Computed values

3C-SiC (F-43m) with O on 3.12% of the Si sites (1.5×10²¹ cm⁻³), periodic array of neutral dopants, at the undoped r2SCAN lattice, site symmetry mm2
functional: r2SCAN
remark: not checked against measurements
average relative lattice constant change expected on relaxing the supercell: 0.070 %
relative change in lattice parameter per unit dopant concentration: 0.46 Å^3
calculated ΔE$_{g}$ from dopant-induced strain only: 0.001 eV

Zn$_{2}$SnO$_{4}$ (P$_{4122}$) with 12.5% Ti substitution for Sn (1.5×10²¹ cm⁻³), periodic neutral impurities, r2SCAN lattice of the undoped host
functional: r2SCAN
remark: not checked against measurements
average relative lattice constant change expected on relaxing the supercell: -0.268 %
relative c-axis expansion expected on cell optimization: -0.311 %
stress-free strain perpendicular to c: -0.246 %
relative change in lattice parameter per unit dopant concentration: -1.74 Å^3
calculated ΔE$_{g}$ from dopant-induced strain only: 0.035 eV

Sb-doped MgZnO$_{2}$ (Pmc2₁), 12.5% Sb_Mg, 2.6×10²¹ cm⁻³, ordered alloy, periodic array of neutral dopants, at the undoped r2SCAN lattice, site symmetry m
functional: r2SCAN
remark: not checked against measurements; the host is distorted throughout the cell; another form is close in energy, and other methods may prefer it
average relative lattice constant change expected on relaxing the supercell: 0.847 %
free-cell lattice strain along a: 0.240 %
relative change in the b lattice constant if the cell were allowed to relax: 0.018 %
relative c-axis expansion expected on cell optimization: 2.285 %
relative change in lattice parameter per unit dopant concentration: 3.20 Å^3
calculated ΔE$_{g}$ from dopant-induced strain only: -0.105 eV

InAlP$_{2}$ (P-4m2) at a substitutional Si doping level of 1.4×10²¹/cm³ (12.5% of Al positions), chemically ordered alloy, periodic neutral impurities, r2SCAN lattice of the undoped host
functional: r2SCAN
remark: not checked against measurements; rough, as the carriers share unlike valleys
average relative lattice constant change expected on relaxing the supercell: -0.218 %
relative c-axis expansion expected on cell optimization: 0.237 %
stress-free strain perpendicular to c: -0.445 %
relative change in lattice parameter per unit dopant concentration: -1.60 Å^3
calculated ΔE$_{g}$ from dopant-induced strain only: -0.035 eV